First-principles data

Within PBE+D3(BJ), VPtS4 (P2/m) is found to have a V/N of 17.4 Å3/atom.
MgCdZn2S4 (P3m1) was studied in WC, where its V/N equals 21.8 Å3/atom.